BaPbHf2O6 (space group Pmm2) by SevenNet-l3i5 (machine-learned potential) => Voigt–Reuss–Hill shear modulus 76.25 GPa, VRH Young's modulus 194.3 GPa, Poisson's ratio (Hill) 0.274, polycrystalline longitudinal elastic wave velocity v_l 5.221 km/s, transverse elastic wave velocity in the polycrystal 2.912 km/s, elastic-constant Debye temperature T_D 393.8 K
Co₃Pt₈ intermetallic (space group C2/m, no. 12) by SevenNet-l3i5 (machine-learned potential) => Voigt–Reuss–Hill shear modulus 74.09 GPa, VRH Young's modulus 201.0 GPa, Poisson's ratio (Hill) 0.357, polycrystalline longitudinal elastic wave velocity v_l 4.295 km/s, transverse elastic wave velocity in the polycrystal 2.027 km/s, elastic-constant Debye temperature T_D 278.2 K